1. Y6P2Sb3As (Cm): HSE cell volume per atom 26.3 Å³ per atom
2. CuGe3As4 (Pmn21), Sb atom occupying an As lattice site (SbAs) (site 1 of 3), substitution level 1/16: r²SCAN ⟨d_NN⟩ (dopant site, 4-fold coordination) 2.607 angstrom, atomic volume change ΔΩ/Ω_0 1.596 %
3. beta-YPS (C2/m), Li atom occupying a Si lattice site (LiSi), substitution level 1/6: r²SCAN+D3(BJ) total magnetization of the cell 3 μB, largest on-site spin moment 0.752 μB
4. InMg5 (Amm2): SevenNet-0 (machine-learned potential) enthalpy of formation -0.04 eV/atom
5. InZr6Hf (P-6m2), neutral interstitial In (In_i), 24 atoms per supercell, pure elements as reference: SOGGA (remark: doubtful: it includes the strain energy of another functional's geometry) ΔE_f 1.62 eV
6. zinc tetraborate (Cmcm), Ge atom occupying a B lattice site (GeB) (site 1 of 2), substitution level 1/16: HSE (remark: doubtful: it includes the strain energy of another functional's geometry) substitutional energy 5.66 eV
7. SrCoSeO6 (P312), (11-20) surface, 4.9 Å film: HSE calculated band gap 2.80 eV
8. Y3La2 (R-3m): r²SCAN+SOC enthalpy of formation 0.02 eV/atom
9. CuPtFe (Imm2), (100)-oriented surface, 4.0 Å slab: GGA-PBEsol work function φ 4.75 eV
10. InPt2Sr2 (C2/c), (010)-oriented surface, 5.9 Å slab: r²SCAN density of states within about 0.2 eV of the Fermi energy 0.515 states/eV per atom
11. ZnSnSSe, Br atom occupying a Se lattice site (BrSe) in a sheet, x_Br = 25%: r²SCAN+rVV10 (remark: doubtful) electron affinity (EA) 4.86 eV
12. In2Ge2O7 (Fd-3m), Mn substituting for Ge, 1 in 8: r²SCAN total magnetization of the cell 3 μB, largest on-site spin moment 2.660 μB